* Ca2Pt2Li in Immm: PBEsol cell volume per atom 20 Å3/atom